Calculated properties

Formula; Case; Theory; Remark; Electronic reaction energy [eV]; Reaction free energy with each gas at 1 bar (200 °C) [eV]; Reaction free energy with each gas at 1 bar (300 °C) [eV]; Reaction free energy with each gas at 1 bar (400 °C) [eV]
MoF₆(g) + 3 CH₃OH(g) → Mo(s) + 3 HCHO(g) + 6 HF(g); -; RPBE//rev-vdW-DF2; this method missed its lab check, putting depositions too far uphill; 4.38; 0.61; -0.09; -0.78
reaction Rh(cod)Cp(g) + 1/2 CH3OH(g) → Rh(s) + cod(g) + CpH(g) + 1/2 HCHO(g); cod: 1,5-cyclooctadiene; rev-vdW-DF2; this method missed its lab check, putting depositions too far uphill; 0.84; -0.14; -0.33; -0.52
reaction Ru(CH2CHCHCH2)(PhEt)(g) + 11/3 O3(g) → Ru(s) + PhEt(g) + 4 CO2(g) + 3 H2O(g); PhEt: ethylbenzene; optB88-vdW//rev-vdW-DF2; this method missed its lab check, putting depositions too far uphill; -29.36; -31.51; -31.99; -32.47
the reaction 1/2 [IrCl3]2(g) + 3/2 H2(g) → Ir(s) + 3 HCl(g); -; rev-vdW-DF2; this method missed its lab check, putting depositions too far uphill; -1.91; -2.60; -2.74; -2.89